Calculated properties

Calculations on Ba₃Ru₂O₉ (R-3c, No. 167) with r²SCAN yield a shear elastic modulus of 31 GPa and a modulus of elasticity in tension of 82 GPa. Calculations on PrPd2Sn4 (Cmcm) with r2SCAN+rVV10 yield a shear elastic modulus of 44 GPa and a modulus of elasticity in tension of 114 GPa. With r²SCAN, we obtain for Ir₃Se₈ (R-3, No. 148) a shear elastic modulus of 63 GPa and a modulus of elasticity in tension of 155 GPa. Calculations on V₄O₉ (Pnma, No. 62) with r2SCAN+U yield a shear elastic modulus of 47 GPa and a modulus of elasticity in tension of 123 GPa. Calculations on Rb₂Cd₂Si₂O₇ (P-31m, No. 162) with r2SCAN+rVV10 yield a shear elastic modulus of 51 GPa and a modulus of elasticity in tension of 135 GPa. Calculations on Zn2Sn2AsP3 (C2) with r²SCAN yield a shear elastic modulus of 42 GPa and a modulus of elasticity in tension of 104 GPa. Calculations on CsCl-type MnNi with r²SCAN yield a shear elastic modulus of 70 GPa and a modulus of elasticity in tension of 181 GPa. Calculations on ScNi4Si2 (P42/mnm) with r²SCAN yield a shear elastic modulus of 71 GPa and a modulus of elasticity in tension of 189 GPa. With r²SCAN, we obtain for lacunar spinel AlMo₄S₈ (F-43m, No. 216) a shear elastic modulus of 55 GPa and a modulus of elasticity in tension of 138 GPa. With r²SCAN, we obtain for CaBi₂Se₄ (Pnma, No. 62) a shear elastic modulus of 17 GPa and a modulus of elasticity in tension of 46 GPa. With r²SCAN, we obtain for dimanganese arsenide (P4/nmm, No. 129) a shear elastic modulus of 32 GPa and a modulus of elasticity in tension of 84 GPa. Calculations on ordered Hg₀.₅Cd₀.₅Te₀.₅Se₀.₅ (I2₁2₁2₁, No. 24) with r2SCAN+rVV10 yield a shear elastic modulus of 13 GPa and a modulus of elasticity in tension of 37 GPa. Calculations on Sr₃Pd₂ (R-3, No. 148) with r2SCAN+rVV10 yield a shear elastic modulus of 17 GPa and a modulus of elasticity in tension of 43 GPa. With r²SCAN, we obtain for Ba₃Te₂O₉ (P6₃/mmc, No. 194) a shear elastic modulus of 36 GPa and a modulus of elasticity in tension of 93 GPa. With r²SCAN, we obtain for Mg3HgTe4 (I-42m) a shear elastic modulus of 14 GPa and a modulus of elasticity in tension of 36 GPa. With GGA-PBEsol, we obtain for Y₂Te (I4/mmm, No. 139) a shear elastic modulus of 32 GPa and a modulus of elasticity in tension of 82 GPa. Calculations on La₃Pd₂In₃ (P-62m, No. 189) with r²SCAN yield a shear elastic modulus of 24 GPa and a modulus of elasticity in tension of 64 GPa. Calculations on CsMn₂V₂O₇Cl (Pma2, No. 28) with r2SCAN+U yield a shear elastic modulus of 18 GPa and a modulus of elasticity in tension of 47 GPa. With r²SCAN, we obtain for ScZrN₂ (R-3m, No. 166) a shear elastic modulus of 174 GPa and a modulus of elasticity in tension of 419 GPa. Calculations on CsZn4P3 (P4/mmm) with r2SCAN+rVV10 yield a shear elastic modulus of 31 GPa and a modulus of elasticity in tension of 75 GPa. Calculations on L10 CuAu with r²SCAN yield a shear elastic modulus of 31 GPa and a modulus of elasticity in tension of 86 GPa. Experimentally, CuAu (fcc, Fm-3m) has a Young's modulus of 102.97 GPa (polycrystal). With r2SCAN+rVV10, we obtain for ordered CdGe₀.₅Si₀.₅As₂ (I-4, No. 82) a shear elastic modulus of 32 GPa and a modulus of elasticity in tension of 84 GPa. With r2SCAN+rVV10, we obtain for Sc₅Sb₄Te (Immm, No. 71) a shear elastic modulus of 44 GPa and a modulus of elasticity in tension of 110 GPa. Calculations on CaMg₂UN₄ (I4/mmm, No. 139) with r²SCAN yield a shear elastic modulus of 98 GPa and a modulus of elasticity in tension of 242 GPa.